- Mn3Ga4 [C2/m], (11-2) surface: r2SCAN workfunction 4.36 eV
- (01-15)-oriented rhombohedral In2Hg2S surface [No. 166]: r2SCAN+rVV10 workfunction 3.99 eV
- MgCu3Au4 [I4/mmm], (116) surface: r2SCAN workfunction 4.48 eV
- (20-23)-oriented alpha-Ti surface: r2SCAN workfunction 3.69 eV [expt.: Ti (P63/mmc): work function = 4.33 eV (approximate)]
- (2-1-12)-oriented trigonal Hf6CO surface [No. 163]: r2SCAN+rVV10 workfunction 4.07 eV
- Rh3BSb [P63/mmc], (10-12) surface: r2SCAN workfunction 4.57 eV
- (2 1 1)-oriented tetragonal RhNb8 surface [No. 139]: r2SCAN workfunction 3.94 eV
- (0001)-oriented rhombohedral Sn2MnSe4 surface [No. 166]: r2SCAN+rVV10 workfunction 5.32 eV
- (0 0 1)-oriented tetragonal Rh2V3 surface [No. 139]: r2SCAN workfunction 4.27 eV
- (11-20)-oriented hexagonal Cu2Pd3Ba surface [No. 191]: r2SCAN+rVV10 workfunction 3.75 eV
- (1 1 1)-oriented cubic Mg2Sc6C surface [No. 225]: r2SCAN+rVV10 workfunction 3.97 eV
- (1 1 1)-oriented orthorhombic MoBiO4 surface [No. 63]: r2SCAN workfunction 4.91 eV
- (1 0 2)-oriented tetragonal Ag3MgLi surface [No. 123]: r2SCAN workfunction 3.62 eV
- B2 PdCu [Pm-3m], (110) surface: r2SCAN workfunction 5.03 eV
- Nb3Al2 [P4/mbm], (101) surface: r2SCAN workfunction 3.88 eV
- (10-13)-oriented trigonal Hf3Sc2N4 surface [No. 164]: r2SCAN workfunction 2.90 eV